Calculations on the reaction Ta(NMe2)5 → C10H29N5Ta* + H* (by C-H scission; Ta(NMe2)5 = pentakis(dimethylamido)tantalum) at a full inhibitor layer of (dimethylamino)trimethylsilane (bound by SiMe3(NMe2) → SiC5H14N* + ½ H2; 1.9 per nm²) on clean Ru(0001) surface (1.57 nm² cell) with rev-vdW-DF2//r²SCAN+rVV10 (remark: not checked against measurements; an unconfirmed saddle; the inhibitors move aside, over an unknown barrier) yield a transition-state energy (relative to the separated reactants) of 0.31 eV, an activation barrier (from the adsorbed state) of 0.85 eV and a shift of the transition-state energy by the inhibitor (inhibited less uninhibited surface, each at its best site) of 1.77 eV.
Calculations on the reaction Ru(dmbd)(CO)3 → C9H9O3Ru* + H* (by C-H scission; Ru(dmbd)(CO)3 = tricarbonyl(2,3-dimethylbutadiene)ruthenium) on clean Pt(111) surface (1.07 nm² cell) with r²SCAN+rVV10 (remark: its electronic state is in doubt) yield a C-H distance at the transition state (a bond that the reaction breaks) of 1.53 Å and a lower bound on the transition state's imaginary frequency of 751 cm-1.
Calculations on BH on the (110) surface of molybdenum precovered with 10.7 fluorine atoms per nm² (1.12 nm² cell) with r²SCAN+rVV10//rev-vdW-DF2 (remark: the same calculation in rev-vdW-DF2 missed its lab check on clean surfaces; the layer rearranges into a higher form than its reference, and a lower one may exist; the layer has a lower arrangement that the search missed) yield a formation energy (against BH3(g) and H2(g)) of -1.61 eV and a change in adsorption energy from the clean surface (positive if weaker) of 0.19 eV.
With r²SCAN+rVV10//rev-vdW-DF2, we obtain for the surface reaction Ni(CH2CHCH2)* → Ni(CH2CCH2)* + H* on the Ni-terminated δ-Ni2Si(100) surface (axes b < a < c) (remark: this method puts whole depositions too far uphill) a reaction energy (each species adsorbed separately) of 0.66 eV.